r²SCAN with HSE06 band edges run on Cd2OSe (I-42d), O vacancy, in the growth that favours it most (remark: further charges may be stable) finished: ΔE_f(q = +2) with the Fermi energy at the VBM = -1.25 eV, ΔE_f(q = +1) with the Fermi energy at the VBM = -0.44 eV, ΔE_f(q = 0) with the Fermi energy at the VBM = 0.39 eV
r²SCAN with HSE06 band edges run on cubic barium titanium tin oxide (Ba2TiSnO6) (Fm-3m), aluminum dopant on a titanium site (Al(Ti)), under the most favorable growth conditions for the defect finished: ΔE_f(q = 0) with the Fermi energy at the VBM = 1.77 eV